DFT results

Compound  Space group  Case  Functional  Remark  Result
Ru self-diffusion along the (11-23)[1-100] symmetric tilt grain boundary in hcp Ru  -  -  PBEsol  the same calculation in r2SCAN missed its lab check  activation energy including any defect formation (along [1-100]) 2.55 eV; activation energy including any defect formation (along [11-2-2]) 2.55 eV; activation energy in the easiest direction minus the bulk's -3.01 eV
NiSi(010) (clean surface, Pnma indexing, b = shortest axis)  -  Si atom (in H7NSi3; bonded to 2 H and N, and to Ni of the surface) of reacted trisilylamine (split into H7NSi3 (on Ni and Si), H (on Si) and H (on Ni)), coverage = 0.89/nm2  RPBE ΔSCF on r²SCAN+rVV10 geometries  its lab check passed, but had no case like this; the thin slab distorts; the surface is metastable, as it has a lower form; other products may be lower  core-level Si 2p3/2 binding energy (from the Fermi level, calibrated to one measured line) 100.36 eV; core-level Si 2p3/2 binding-energy shift (relative to the substrate's own line) 0.68 eV
the gas-phase ion-pair formation e⁻ + OsH2 → OsH⁺ + H⁻ + e⁻  -  -  CCSD(T)//ωB97X-D3(BJ)  not checked against measurements  thermochemical threshold energy at 0 K 10.18 eV
Cl-terminated Ge(100)-(2×1), one Cl per dimer atom  -  etch step H(g) → H (on its neighbour Ge), with the surface's Ge-Ge parted (the first reaction of H• near the Ge-Ge back bond of (*Ge)2GeCl2; once the site has reacted with 1 Cl2), 1.28 nm^2 surface supercell  HSE06-D3(BJ)//r²SCAN+rVV10  not checked against measurements; includes the strain of a crowded layer  adsorption energy before reaction (negative if bound) -0.02 eV; reaction energy (from the separated reactants to the product) -0.97 eV
isolated neutral F–Mn atom pair  -  lowest electronic state found, relative to the separated-atom limit  scalar-relativistic CCSD(T)  not checked against measurements  interaction energy (0.9 Å apart) 49.11 eV; interaction energy (1 Å apart) 30.06 eV; interaction energy (1.1 Å apart) 17.46 eV; interaction energy (1.2 Å apart) 8.422 eV; interaction energy (1.3 Å apart) 2.892 eV; interaction energy (1.4 Å apart) -0.391 eV
the gas-phase dissociation W(CO)4(N2) → W(CO)3(N2) + CO  -  -  B2GP-PLYP-D3(BJ)//ωB97X-D3(BJ)  not checked against measurements  bond dissociation energy at 0 K 1.97 eV
Al2 O3  R-3c, rhombohedral  corundum-type, [2-1-10] tensile loading, remaining stresses kept at zero  r2SCAN  past the first instability in r2SCAN  true tensile stress (at 15% tensile strain) 41.8 GPa; true tensile stress (at 17.5% tensile strain) 42.2 GPa; true tensile stress (at 20% tensile strain) 40.7 GPa
gaseous P(OH)2  -  name: dihydroxophosphorus  ωB97M-V//ωB97X-D3(BJ)  -  P 3p share of the orbital emptied by vertical ionization 76 %; O 2p share of the orbital emptied by vertical ionization 21 %; root-mean-square radius of the orbital emptied by vertical ionization 1.5 Å
Hf1 O4 Zr1  Pc, monoclinic  oxygen self-interstitial, polar orthorhombic phase, Hf and Zr in alternate (001) planes, charge +1, spin 1/2, about C1 symmetry, nucleus: O with 2 Zr at 2.13 to 2.32 Å and 2 Hf at 2.15 to 2.23 Å, 2.57 Å from the atom with the most spin  r²SCAN on HSE06 geometries  this charge is never the stable one  quadrupole coupling eQVzz/h of ¹⁷O -1.14 MHz; net spin on the atom (in its Voronoi cell) 0.017 electrons
clean Si(001)-(2×1) apart from the reaction site  -  reaction Br* + H* → HBr(g) (recombinative desorption) at facing atoms of two dimer rows (Ge-Br and Ge-H), periodic surface cell, 2.36 nm²  r²SCAN+rVV10  this method missed its lab check on barriers; a bare dimer is flat rather than buckled in some state; a state with two lone dangling bonds may have a lower, spin-polarized form; no saddle was found  activation barrier 2.00 eV
interstitial B at the coincidence interface of C54 TiSi2(001) with bcc Ta(110)  -  solute areal density 1/(1.18 nm²), lattice-matched with 6:15 surface cells at a relative rotation of 10.7°, Ta lattice strained 1.6% and 0.2%, lattice parameters ordered a < b < c  RPBE  the same calculation in r2SCAN missed its lab check; an idealized interface, with no sites tried inside the Ta; the conductor would break within itself first  Rice-Wang change in the work of separation per solute atom (negative if embrittling) (solute on the Ta fracture surface) -0.03 eV
Co1 Si1  P2_13, cubic  Si_Co–Co_i complex, most stable of the geometries considered  PBEsol + dilute-defect thermodynamics  not checked against measurements  effective (Arrhenius) formation energy at 300 °C (stoichiometric crystal) 6.41 eV; effective (Arrhenius) formation energy at 300 °C (0.2 at.% excess Co) 7.09 eV; effective (Arrhenius) formation energy at 300 °C (0.2 at.% excess Si) 5.06 eV
gaseous ZrCl(OEt)  -  name: chloro(ethoxo)zirconium  binary-encounter-Bethe (BEB) theory on Hartree-Fock orbitals with an ωB97M-V threshold  not checked against measurements; its ionization threshold is unsure; Hartree-Fock's electronic state may differ from DFT's; a ground state's spin is unsure  total electron-impact ionization cross section at 50 eV 14.1 Å²; total electron-impact ionization cross section at 70 eV 14.8 Å²; total electron-impact ionization cross section at 100 eV 14.3 Å²; total electron-impact ionization cross section at 200 eV 11.3 Å²; total electron-impact ionization cross section at 500 eV 6.65 Å²; total electron-impact ionization cross section at 1000 eV 4.03 Å²
Ta(NMe2)5 adsorbed on Si(111), with one CH3 on each top Si atom  -  undissociated, 0.87 molecules/nm²  ωB97M-V//r²SCAN+rVV10  not checked against measurements  adsorption energy (negative if bound) -0.72 eV
organosilicate glass (SiCOH) with one methyl group to three Si (modelled as Si30C10O55H30)  -  reaction Si-O + H2 → Si-H + H-O of one molecule with one Si-O bond, at one 1.61 Å bond picked as typical, with the attacked Si bonded to 4 O, and the leaving O to 2 Si at an angle of 132° to the bond  transition-state theory on r²SCAN+rVV10  not checked against measurements; the glass is a bond-switching model; may be several orders of magnitude too high; no tunnelling or back reaction  log10 of the rate constant in s⁻¹ (once the molecule is beside the bond, 25 °C) -36.7; log10 of the rate per bond in s⁻¹ (in equilibrium with the gas at 1 bar, 25 °C) -39.4
AlMe3 adsorbed on hydroxylated anatase TiO2(001), with 4.7 terminal OH per nm²  -  undissociated, 0.78 molecules/nm²  r²SCAN+rVV10  not checked against measurements; the real surface's reconstruction is left out; counts from the monomer, though the vapour can be largely dimers; at best metastable, as a reacted form is lower in r2SCAN+rVV10  adsorption energy (negative if bound) -1.37 eV
amorphous indium gallium zinc oxide with an atomic ratio of In:Ga:Zn = 1:3:6  -  Zn atom (bonded to 5 O; 3.65 Å from the defect) at interstitial H (charge +1; as a hydroxyl; nearest metals Zn at 2.4 Å, Zn at 2.5 Å, Zn at 2.5 Å, Zn at 2.6 Å and Ga at 2.8 Å)  HSE06 on r²SCAN geometries  such values missed their lab check; a learned potential made the glass  quadrupole coupling C_Q of ⁶⁷Zn -14.6 MHz
alpha-quartz SiO2  -  nitrogen atom occupying an oxygen lattice site, lowest-energy configuration for each charge state  r2SCAN  the supercell may bias an open shell's anisotropy; not checked against measurements  slope of the formation energy with tensile biaxial strain in the (001) plane (charge 0) -14 meV/%; slope of the formation energy with tensile strain under uniaxial stress along [100] (charge 0, minimum over orientations) -17 meV/%; slope of the formation energy with tensile strain under uniaxial stress along [100] (charge 0, maximum over orientations) 4 meV/%
pristine (100) surface of TiN  -  reaction InCp → C5H4In* + H* (by C-H scission, on the surface's metal atoms; InCp = (cyclopentadienyl)indium), simulation cell cross-section 1.16 nm²  optB88-vdW//r²SCAN+rVV10  r2SCAN+rVV10 missed its lab check on barriers; its electronic state is in doubt  activation barrier (from the adsorbed state) 1.65 eV; transition-state energy (relative to the separated reactants) 0.86 eV
freestanding (100)-oriented film of rocksalt MgO (Fm-3m, 8 cation layers thick)  -  2×2 lateral supercell (A = 35 Å²), top and bottom surfaces each carrying 5 H2O  r²SCAN+rVV10  not checked against measurements  mean Bader charge of H2O bound to 1 cation (at the surface) -0.04 e
gaseous SiH2(NHtBu)  -  name: (tert-butylamido)dihydridosilicon  ωB97M-V without VV10//ωB97X-D3(BJ)  not checked against measurements  mean static electronic polarizability 14.0 Å³
Si(CH3)(OH)2–OSiH3 + H2F3⁻(aq) (Si–O cleavage, low-k SiCOH cluster model)  -  microsolvated by 3 extra waters, 1 mol/L etchant, associative route  ωB97M-V/SMD//B3LYP-D4  this method missed its lab check  gas-phase electronic part of the Gibbs energy barrier at 25 °C -73.6 kJ/mol; continuum solvation part of the Gibbs energy barrier at 25 °C 57.8 kJ/mol; zero-point part of the Gibbs energy barrier at 25 °C 11.7 kJ/mol; thermal enthalpy part of the Gibbs energy barrier at 25 °C -0.7 kJ/mol; entropic (-TΔS) part of the Gibbs energy barrier at 25 °C 56.6 kJ/mol
interstitial H in amorphous In-Ga-Zn oxide (In:Ga:Zn = 1:1:4)  -  mean over 5 sites with 3 Zn around the hydroxyl's O  HSE06  a learned potential made the glass; not checked against measurements  lowest single-hop barrier (charge +1, the proton moves to another O) 0.60 eV
NH3 precursor or reactant on a fluorinated hexagonal wurtzite ZnO(10-10) surface with 11.9 fluorine atoms per nm²  -  undissociated, 0.75 molecules/nm²  RPA@PBEsol//r²SCAN+rVV10  not checked against measurements; the surface is metastable, as it has a lower form; a bond of the surface opens  adsorption energy (negative if bound) -1.22 eV